Simulation summary

| compound | symmetry | case | theory | remark | formation energy [eV] |
|---|---|---|---|---|---|
| In2TiO5 | Cmcm | neutral Ti vacancy, 32-atom cell, from the pure elements | SevenNet-0 (machine-learned potential) | - | 11.7 |
| AgCu₂BiF₈ | I4̄ | V_Cu[0] center (site 1 of 2), 24-atom cell, from the pure elements | r2SCAN+D3(BJ) | doubtful | 3.1 |
| In₄P₂AsSb | P3m1 | V_In[0] center (next to 3 P and 1 Sb), 32-atom cell, from the pure elements | DFT-r2SCAN | doubtful | 3.4 |
| CoAl₂ | P4/mmm | Nᵢ[0] center, 24-atom cell, Al-rich | DFT-HSE06 | doubtful: it includes the strain energy of another functional's geometry | -0.1 |
| rocksalt ScN | Fm3̄m | Cᵢ[0] center, 32-atom cell, N-rich | TPSS | doubtful: it includes the strain energy of another functional's geometry | 5.6 |
| Cr2RhN | P-6m2 | neutral Cr-on-Rh antisite, 36-atom cell, from the pure elements | r2SCAN+rVV10 | - | 0.7 |
| Mn₂PtNi₉ | Cmmm | V_Ni[0] center (site 4 of 4), 24-atom cell, from the pure elements | SevenNet-l3i5 (machine-learned potential) | - | 1.1 |
| Zr₂Pd₉Ge | P4/mmm | Ge_Pd[0] center (site 2 of 4), 24-atom cell, from the pure elements | SevenNet-0 (machine-learned potential) | - | 0.4 |
| HfZr₃CN₃ | Pm3̄m | V_N[0] center, 32-atom cell, from the pure elements | optPBE-vdW | - | 3.7 |
| CdHg₃Zn₄Te₈ | Pmm2 | V_Te[0] center (next to 4 Zn), 32-atom cell, from the pure elements | DFT-r2SCAN | - | 3.5 |
| La₈IrPt₅ | I4̄ | Ir_Pt[0] center (site 2 of 2), 28-atom cell, from the pure elements | vdW-DF-C09 | doubtful: it includes the strain energy of another functional's geometry | 0.8 |
| Ba₂ThCu₂Se₅ | C2/m | Thᵢ[0] center, 30-atom cell, from the pure elements | r2SCAN+D3(BJ) | - | 3.8 |
| Ge₇Si₄C | Cm | Si_Ge[0] center (site 4 of 7), 36-atom cell, from the pure elements | DFT-PBEsol | - | -0.3 |
| Y₃Pd₂ | R3̄ | Hᵢ[0] center, 30-atom cell, Y-rich | DFT-HSE06 | doubtful: it includes the strain energy of another functional's geometry | -0.9 |
| TaCl₄ | C2/m | V_Cl[0] center (site 2 of 3), 40-atom cell, Cl-rich | r2SCAN+rVV10 | - | 3.6 |
| In6N2P3As | Cm | neutral P vacancy (site 1 of 2), 36-atom cell, from the pure elements | SevenNet-l3i5 (machine-learned potential) | - | 1.3 |